{"compound": "IGZO", "space_group": "P2/m, No. 10", "system": "iridium on the gallium site, Ga and Zn ordered in rows, charge +3, spin 1/2, about Cs symmetry, nucleus: Zn with 4 O at 1.92 to 2.22 Å, 3.46 Å from the atom with the most spin, mean of 2 alike", "method": "r²SCAN on HSE06 geometries", "⁶⁷Zn quadrupolar coupling constant CQ [MHz]": 36.6, "integrated spin magnetization in the atom's Voronoi volume [electrons]": 0.000}
{"compound": "zincite (zinc oxide)", "system": "pair made of magnesium on the zinc site and a vacancy on the zinc sublattice, charge 0, spin 1, about C1 symmetry, nucleus: Zn with 4 O at 1.93 to 2.01 Å, 2.01 Å from the atom with the most spin", "method": "r²SCAN on HSE06 geometries", "⁶⁷Zn quadrupolar coupling constant CQ [MHz]": 10.4, "integrated spin magnetization in the atom's Voronoi volume [electrons]": 0.015}